First-principles data

## amorphous Ga-Zn oxide (Ga:Zn = 5:1), Ga atom (neighbours O at 1.87, 1.92, 1.96 and 1.97 Å; H at 1.69 Å; nearest metal Zn at 2.77 Å; 1.69 Å from the defect) at an O vacancy holding two H (charge 0; as two H on metals; the missing O was bonded to 3 Ga; nearest metals Ga at 1.8 Å, Ga at 2.1 Å, Ga at 2.2 Å, Ga at 3.1 Å and Zn at 3.4 Å)
r2SCAN results
remark: such values missed their lab check; a learned potential made the glass
quadrupole coupling C_Q of ⁷¹Ga: 16.0 MHz
field-gradient asymmetry η: 0.49

## alpha-quartz SiO2 (P3221), Zr on Si's site next to interstitial K, charge 0, spin 1/2, about C1 symmetry, nucleus: O with 2 Si at 1.62 Å, 3.31 Å from the atom with the most spin
r²SCAN on HSE06 geometries results
remark: this charge is never the stable one
quadrupole coupling eQVzz/h of ¹⁷O: -5.11 MHz
net spin on the atom (in its Voronoi cell): 0.017 electrons

## RhCl(CO) on CO-precovered Rh(211) (5.6 CO/nm²), supercell area of 1.07 nm²
rev-vdW-DF2 results
remark: this method missed its lab check on clean surfaces; an adsorbed state may be short-lived
formation energy (against Rh(s), CH4(g), H2O(g), HCl(g) and H2(g)): 0.10 eV
change in adsorption energy from the clean surface (positive if weaker): 0.54 eV

## fluorine-terminated m-HfO2(001) with a bridging F density of 7.6 nm⁻², Zr atom (bonded to 4 Cl, and to O and F of the surface) of intact adsorbed ZrCl4, at a coverage of 0.95/nm²
r²SCAN ΔSCF on r²SCAN+rVV10 geometries results
remark: not checked against measurements; one of several forms of this termination; the surface is metastable, as it has a lower form; less sure for a transition metal in a compound
core-level Zr 3d5/2 binding-energy shift (relative to Zr bonded to 4 Cl in gaseous ZrCl4): -1.12 eV
initial-state part of the Zr 3d5/2 shift (relative to Zr bonded to 4 Cl in gaseous ZrCl4): -0.04 eV
final-state (screening) part of the Zr 3d5/2 shift (relative to Zr bonded to 4 Cl in gaseous ZrCl4): -1.08 eV